Au migration along the coincidence-lattice interface of Cu(111) with Si-terminated 3C-SiC(111), 13:9 surface unit cells, twist angle 13.9°, in-plane strain in SiC of -1.4% and -1.4% by r2SCAN (remark: this method missed its lab check; an idealized interface) -> E$_{a}$ along [-101], with any defect formation energy included 1.81 eV, E$_{a}$ along [1-21], with any defect formation energy included 1.81 eV, activation energy in the easiest direction minus the bulk value 0.02 eV, effective boundary activation energy with segregation, Q$_{gb}$ + E$_{seg}$, minus the bulk activation energy (lowest-Q direction) -0.38 eV
O vacancy in the interfacial region of orthorhombic Hf$_{0.5}$Zr$_{0.5}$O$_{2}$(100) on amorphous Al$_{2}$O$_{3}$, distance to interface 1 = 1.3 Å, in a-Al$_{2}$O$_{3}$, Al coordination number 3 by HISS (remark: one site in one model; a metastable level in HSE06; the same calculation in HSE06 missed its lab check) -> thermodynamic transition level (+1/0) with respect to the valence band maximum of orthorhombic Hf$_{0.5}$Zr$_{0.5}$O$_{2}$ 4.02 eV